DFT results

At the r2SCAN meta-GGA level, a thin film exposing the (111) face of titanium indium nitride Ti6In2N (≈10-Å-thick layer with the outermost In substituted by Sc, indices in the ordered crystal's lattice basis) shows a net magnetization of 0.56 Bohr magnetons per atom.
According to r2SCAN meta-GGA, the (010) surface of Mn3Fe2Co in Cmm2 (7.9 Å film) has a net magnetization of 3.20 Bohr magnetons per atom.
At the optB88-vdW level, intermetallic ScCo2Zn in Cmcm, No. 63 shows a net magnetization of 0.00 Bohr magnetons per atom.
At the vdW-DF2 level, a (110)-oriented surface of tungsten manganese silicide WMn2Si in Fm-3m, No. 225 (10.1 Å thick film) shows a net magnetization of 0.15 Bohr magnetons per atom.
At the HSE06 hybrid DFT level, the rubidium osmium fluoride Rb2OsF6 in Fm-3m, No. 225 shows a net magnetization of 0.22 Bohr magnetons per atom.
According to BEEF-vdW, a (100)-oriented surface of intermetallic Mn2Ga5 in P4/mbm, No. 127 (13.0 Å thick film) has a net magnetization of 0.71 Bohr magnetons per atom.
At the r2SCAN meta-GGA level, the calcium ruthenium iridium oxide Ca2RuIrO6 in C2/m, No. 12 (remark: doubtful: the run may have ended in a false, metastable or unconverged electronic or spin state) shows a net magnetization of 0.19 Bohr magnetons per atom.
At the vdW-DF2 level, Ti4Mn16AlGa3 in P-43m shows a net magnetization of 0.02 Bohr magnetons per atom.
At the r2SCAN meta-GGA level, a (11-20)-oriented surface of intermetallic FeCo2Ni2 in R3m, No. 160 (3.7 Å thick film) shows a net magnetization of 1.72 Bohr magnetons per atom.
At the r2SCAN meta-GGA level, CdCo2F6 in P-31m shows a net magnetization of 0.67 Bohr magnetons per atom.
At the r²SCAN+rVV10 level, the (110) surface of FeRh5Ga4 in P4/mmm (6.3 Å film) shows a net magnetization of 0.44 Bohr magnetons per atom.
According to HSE06 hybrid DFT, CrSeI in P2_1/m, No. 11 has a net magnetization of 1.00 Bohr magnetons per atom.
At the DFT-LDA level, a (001)-oriented surface of intermetallic CrAl8 in I4/mmm, No. 139 (7.8 Å thick film) shows a net magnetization of 0.32 Bohr magnetons per atom.
According to HSE06 hybrid DFT, a (11-20)-oriented surface of cesium chromium telluride CsCrTe2 in R-3m, No. 166 (6.2 Å thick film) has a net magnetization of 0.75 Bohr magnetons per atom.
At the DFT-LDA level, ordered ScZr0.5Ti1.5MnP2 in Cm, No. 8 shows a net magnetization of 0.26 Bohr magnetons per atom.
According to GGA-PBEsol, a (11-20)-oriented surface of intermetallic Co2Pd2Ni in R3m, No. 160 (3.9 Å thick film) has a net magnetization of 1.07 Bohr magnetons per atom.